amorphous InGaZnO$_4$ generated with a cooling rate of 3 K/ps, O atom (bonded to 3 In; to 3 In and 1 Zn without the defect; 3.77 Å from the defect) at an O vacancy (charge +2; the missing O was bonded to 1 In, 1 Ga and 2 Zn; nearest metals Zn at 2.2 Å, In at 2.5 Å, Ga at 2.7 Å, Zn at 3.0 Å and In at 3.5 Å) by r²SCAN (remark: such values missed their lab check; a learned potential made the glass; includes a lasting rearrangement of the glass) -> quadrupole coupling C_Q of ¹⁷O 5.46 MHz, field-gradient asymmetry η 0.32